r²SCAN run on TcCu48Ge7 (space group Pmm2, orthorhombic) finished: calculated density = 9.06 g cm⁻³, E_compound − E_competing phases = 42 meV/atom, cohesive energy per atom = 3.90 eV atom⁻¹, DOS(E_F) = 0.30 per eV per atom
r2SCAN+rVV10 run on TiBrCl (space group R3m) finished: heat of formation = -1.60 eV atom⁻¹
r2SCAN+U run on FeInV2O8 (space group Pnnm, orthorhombic) finished: compression modulus = 95 GPa
HSE06 run on NaY15In15AsO48 (space group P1, triclinic) finished: E_compound − E_competing phases = 74 meV/atom
r2SCAN+rVV10 run on Ca15Mg6Sb4As2S12 (space group C2/m, monoclinic), neutral vacant sulfur site, in the sulfur-rich limit finished: E_f = 5.37 eV
r²SCAN run on Ba24AgIn16P31 (space group P1, triclinic) finished: heat of formation = -0.99 eV atom⁻¹
r2SCAN+rVV10 run on CsSnTe2 (112) surface (space group P4/nmm, tetragonal) (remark: perhaps lowered by a distortion) finished: surface energy σ = 0.18 J/m2
HSE06 run on LiMg3Ti7SiO16 (space group P1, triclinic) finished: theoretical band gap = 1.96 eV
r²SCAN run on Sc7Pd40Sn8Si (space group I4/mmm) finished: calculated density = 9.67 g cm⁻³, E_compound − E_competing phases = 38 meV/atom, cohesive energy per atom = 4.65 eV atom⁻¹, DOS(E_F) = 0.22 per eV per atom
r²SCAN run on Co2B (space group P6222, hexagonal), elements: metals finished: lowest energy change on exchanging the positions of two dissimilar atoms = 2.57 eV
RPBE run on Pt3B (0001) surface (space group P6322, hexagonal) finished: work function Φ = 5.41 eV
r²SCAN run on Sr3La3Sc3Ge2SiO18 (11-20) surface (space group P3, trigonal) finished: surface energy σ = 1.29 J/m2
r²SCAN run on Ag25Bi3O18 (space group P-3, trigonal) finished: rigidity modulus = 13 GPa, E-modulus = 37 GPa
r²SCAN run on Li2In (space group Cmcm) finished: calculated density = 3.84 g cm⁻³, E_compound − E_competing phases = -11 meV/atom, cohesive energy per atom = 2.21 eV atom⁻¹, DOS(E_F) = 0.24 per eV per atom
r2SCAN+rVV10 run on RbNbO3 (space group Pm-3m) finished: rigidity modulus = 130 GPa, E-modulus = 320 GPa
r²SCAN run on Ti2NbAu2B4 (space group P-3m1) finished: calculated density = 9.78 g cm⁻³, E_compound − E_competing phases = 82 meV/atom, cohesive energy per atom = 5.99 eV atom⁻¹, DOS(E_F) = 0.46 per eV per atom
r²SCAN run on Mn13Si2 (space group P-1, triclinic) finished: equilibrium crystal shape (ECS) elongation = 1.04, flatness of the Wulff construction = 1.1, relative area of the most exposed facet family in the Wulff construction = 23 %, area-averaged γ of the equilibrium crystal shape (ECS) = 1.63 J/m2, ΔE_f (5 nm particle) = 0.100 eV atom⁻¹, ECS sphericity = 0.94
PBEsol run on Ti4N5 (space group I4/m, tetragonal) finished: heat of formation = -1.65 eV atom⁻¹
r²SCAN run on ScHf3Pt4Ge4 (space group P-43m, cubic) finished: rigidity modulus = 54 GPa, E-modulus = 146 GPa
PBEsol run on Ti3VCo2O (100) surface (space group Fd-3m, cubic) finished: surface energy σ = 2.78 J/m2
r²SCAN run on MnRu2Ga3 (space group P4/mmm, tetragonal) finished: compression modulus = 161 GPa
the study of doping limits (r2SCAN, against HSE06's band edges) run on rosiaite-type PbSb2O6 finished: p-type doping limit above the VBM = 0.10 eV, n-type Fermi-level limit below E_C = -0.30 eV
r2SCAN+rVV10 run on CuGaGeTe4 (space group I-4) finished: atomic volume = 29.3 Å3/atom
r2SCAN+U+rVV10 run on CuP2O6 (space group P2/c, monoclinic) finished: heat of formation = -2.02 eV atom⁻¹